Calculated properties

compound	symmetry	case	theory	remark	result
ZrCo2BSi	I4mm	Zn substituting for Co, 1 in 10	DFT-PBEsol	-	substitution energy 1.50 eV
La$_3$MnGaSe$_7$	P6$_3$	neutral Se-site vacancy (V$_{Se}$) (site 2 of 3), 24-atom host supercell	DFT-HSE06	not the ground state	calculated widest gap near the Fermi level 2.103 eV; calculated gap between filled and empty levels 2.103 eV; net spin moment of the cell 10 μB; largest spin moment on one atom 4.524 μB
Co4Ni3Ag	P-4m2	Au substituting for Co (site 3 of 3), 1 in 16	DFT-r2SCAN	-	lattice constant a 3.634 Å; lattice constant c 7.087 Å; mean distance from the doped site to its 12 nearest neighbours 2.627 Å; change in volume per atom 2.010 %
ordered In$_{0.4}$Al$_{0.6}$Sb	I$\bar{4}$m2	-	DFT-PBEsol	-	hole mass (harmonic mean over directions) 0.104 m_e; shear modulus (Hill average) 25.35 GPa; Young's modulus (Hill average) 64.91 GPa; elastic constant C11 88.35 GPa; elastic constant C12 22.38 GPa
Ni2InGa2	-	(10-10) film, about 11 Å thick (on the ordered crystal's own axes), with Zn for the outermost Ga	DFT-PBEsol	-	mean distance to the nearest neighbour 2.389 Å; height between the outermost atoms 9.422 Å; distance from a replaced site to the nearest atom of the rest of the film 2.334 Å
Zr$_4$C$_2$AsSe	P$\bar{6}$m2	-	DFT (LDA)	-	density of states within about 0.4 eV of the Fermi level 0.405 states/eV per atom
Ba2SnTe3	P-3m1	-	DFT (LDA)	doubtful	hole mass (harmonic mean over directions) 0.648 m_e
perovskite YVO$_3$(001) surface	Pnma	10.4 Å thick film	DFT-r2SCAN	-	magnetic moment 0.40 μB/atom
ordered Hf$_{0.5}$Ti$_{0.5}$Se$_2$(110) surface	Imma	7.7 Å thick film	vdW-DF-cx	-	ionization potential 5.34 eV
hexagonal MnFeP	P-62m	neutral P-on-Fe antisite, 27-atom cell	PBEsol+DMFT	-	largest lasting moment of a d shell in the paramagnet 2.809 μB; largest instantaneous moment of a d shell 3.132 μB
Sr$_2$SnO$_4$ (strontium orthostannate)	P4$_2$/ncm	As substituting for O (As$_{O}$) (site 3 of 3), 1-in-16 replacement	DFT-HSE06	doubtful: it includes the strain energy of another functional's geometry	substitution energy 6.37 eV
MoNiCuAl	P4mm	-	vdW-DF-cx	-	density of states within about 0.4 eV of the Fermi level 0.552 states/eV per atom